Within hybrid DFT (HSE06), tetragonal In2Sc2YN5(110) [No. 139] (film 7.0 angstroms in thickness) is found to have a theoretical VBM–CBM gap of 1.20 eV. The neutral v_Au defect in orthorhombic AuPdPtMg [No. 47] (32-site supercell, all Δμ = 0 relative to the elemental phases) was studied in r²SCAN+SOC, where its energy of formation equals 1.77 eV. The (010) surface of Hf2NiGe2 [C2/m] (7.8 Å film) was studied in BLYP (remark: doubtful: it includes the strain energy of another functional's geometry), where its specific surface energy equals 1.41 J/m². Within LAK, trigonal Al3NiPt [No. 156] is found to have an average DOS within approximately ±0.4 eV of the Fermi level of 0.213 states/eV per atom. tetragonal Ir3Sc2Y(110) [No. 123] (film 4.6 angstroms in thickness) was studied in hybrid DFT (HSE06) (remark: doubtful: it includes the strain energy of another functional's geometry), where its specific surface energy equals 1.66 J/m². orthorhombic AuYMg2(100) [No. 63] (film 10.9 angstroms in thickness) was studied in hybrid DFT (HSE06), where its theoretical VBM–CBM gap equals 0.00 eV. Within DFT (r2SCAN), rhombohedral Al7Ag2La3 [No. 166] is found to have an average DOS within approximately ±0.4 eV of the Fermi level of 0.388 states/eV per atom. orthorhombic Ta2NbTi5C6 [No. 38] was studied in HSEsol, where its volume equals 11.4 Å^3/atom. The neutral v_Ti defect in tetragonal WTi2Ge2 [No. 127] (30-site supercell, all Δμ = 0 relative to the elemental phases) was studied in r²SCAN+SOC (remark: doubtful: it includes the strain energy of another functional's geometry), where its energy of formation equals 2.96 eV. Within hybrid DFT (HSE06), tetragonal Al4Ni3Ti(100) [No. 139] (film 9.7 angstroms in thickness) is found to have an average DOS within approximately ±0.2 eV of the Fermi level of 0.331 states/eV per atom, a degree of spin polarisation around E_F of -10.20 % and a maximum spin magnetic moment on a single atom of 1.526 μ_B. Within hybrid DFT (HSE06), trigonal Sn2Ti6O(0001) [No. 164] (film 4.7 angstroms in thickness) is found to have a theoretical VBM–CBM gap of 0.00 eV. Within HISS, monoclinic Ru2USi2 [No. 12] is found to have an average DOS within approximately ±0.4 eV of the Fermi level of 0.318 states/eV per atom and a maximum spin magnetic moment on a single atom of 1.953 μ_B. Measurements on Ru2USi2 (I4/mmm) find an ordered moment of 0.03 μB (for U, low temperature ordered moment). Within DFT (r2SCAN), the Pb_Ge defect (next to 6 Pd and 3 Ti) in hexagonal PdTiGe [No. 189] (dopant: Pb, 11.1%) (remark: doubtful: the average over energy may be far from the value at the Fermi level itself, and can even change the other way) is found to have an average DOS within approximately ±0.4 eV of the Fermi level of 0.585 states/eV per atom. Within MVS, the neutral Ru_Mg defect in cubic CoRuVMg [No. 216] (32-atom simulation cell) (remark: doubtful) is found to have an average DOS within approximately ±0.4 eV of the Fermi level of 0.578 states/eV per atom, a degree of spin polarisation around E_F of 10.25 %, a total spin magnetic moment of the cell of 5.276 μ_B and a maximum spin magnetic moment on a single atom of 1.448 μ_B. Within hybrid DFT (HSE06), orthorhombic V3PN [No. 63] is found to have an average DOS within approximately ±0.2 eV of the Fermi level of 0.395 states/eV per atom. The As_P defect (8-fold site) in orthorhombic K2P3 [No. 69] (dopant: As, 16.7%) was studied in hybrid DFT (HSE06), where its lattice constant a equals 8.677 angstrom, its length of lattice vector b equals 9.487 angstrom, its unit cell dimension c equals 14.52 angstrom, its doped-site bond distance d_avg, averaged over the 2 nearest neighbours equals 2.280 angstrom and its change in average atomic volume equals 2.153 %.